First-principles data

Formula, Space group, Case, Theory, Density of states within about 0.2 eV of the Fermi level [states/eV per atom], Mean Fermi velocity [10⁵ m/s]
AgCuPdSn, F4̄3m, at the lattice parameters of AgCuNiSn, PBE, 0.311, 10.67